First-principles data

cubic Al3GaN4 (P-43m) by LDA => electron effective mass m* 0.43 m₀